Formula; Symmetry; Theory; Result; experiment
Fe4Si4Zr3; Immm, #71; r²SCAN; "Zr 4d electron count per atom (filled states) 3.2; zirconium 4d band centre (filled states only, Fermi level at zero) -2.58 eV; Fe 3d electron count per atom (filled states) 6.8; iron 3d band centre (filled states only, Fermi level at zero) -2.55 eV; Si 3p electron count per atom (filled states) 3.1; silicon 3p band centre (filled states only, Fermi level at zero) -3.61 eV"; -
IBrCl; P1; r2SCAN+rVV10; valence-band separation E_v1 − E_v2 0.13 eV; -
Ag5Ga7; C2/m, #12; r²SCAN; "absorptive part of the interband relative permittivity at 3 eV 9.8; absorptive part of the interband relative permittivity at 5 eV 3.1"; -
GeP; Cmc21; r2SCAN+rVV10; formation energy -0.02 eV per atom; GeP (C2/m): formation enthalpy = -0.109 eV/atom (298.15 K)
Au4SnY; P6/mmm, #191; r²SCAN; "CIELAB lightness L* 88; CIELAB red-green coordinate a* 1; b* (CIELAB color) 4; CIELAB chroma C* 4"; -
Ba2In2Sr3; C2/m, #12; r²SCAN; calculated electronic band gap 0.00 eV; -
Hg4Te3S; P-4m2; r2SCAN+rVV10; "Hg 5d electron count per atom (filled states) 10; mercury 5d band centre (filled states only, Fermi level at zero) -7.01 eV; Te 5s electron count per atom (filled states) 1.9; tellurium 5s band centre (filled states only, Fermi level at zero) -11.33 eV; Te 5p electron count per atom (filled states) 4.8; tellurium 5p band centre (filled states only, Fermi level at zero) -2.46 eV"; -
RbLiHg2F8; P-1; r²SCAN; net spin moment 0.00 μB per atom; -